Simulation summary

When Cd2Si2PSbAs2 (C2, no. 5) is calculated with DFT-LDA, the V/N is 23.8 Å³/atom.
When PtHg2Zn3 (P4/mmm, no. 123) is calculated with HISS, the V/N is 17.2 Å³/atom.
When Pt3Au2 (P-3m1, no. 164) is calculated with DFT (PBEsol) (remark: without LO-TO splitting), the highest Γ-point phonon frequency is 165 cm^-1.
When CsKAsH (P3m1, no. 156) (constrained to the CsKPH lattice) is calculated with DFT (PBEsol), the wavenumber of the lowest-lying optical phonon at the Brillouin zone centre (negative if imaginary) is 57.25 cm^-1.